DFT results

When the gas-phase dissociative electron attachment e⁻ + SbCl2(NiPr2) → SbCl2⁻ + NiPr2 is calculated with r²SCAN-D4//ωB97X-D3(BJ) (remark: not checked against measurements; a ground state's spin is unsure), the thermodynamic energy threshold E_thr at 0 K is 0.43 eV.
We ran r²SCAN+rVV10 on rescaled r²SCAN geometries on argon trapped by the cobalt vacancy in CoAl (No. 221) (Ar next to 8 Al and 6 Co) (remark: not checked against measurements; run without spin, though r2SCAN would give the crystal moments; the small cell strains the interstitial, raising its energy) and found that its binding energy of interstitial argon to the vacancy excluding ZPE (positive for attraction) is 5.36 eV and its Ar–vacancy binding energy (relative to interstitial Ar, positive for attraction, with r2SCAN ZPE correction) is 5.39 eV.